First-principles data

Cs2 Se2 (Immm)
functional: r2SCAN+rVV10
ΔE$_f$: -1.1 eV/atom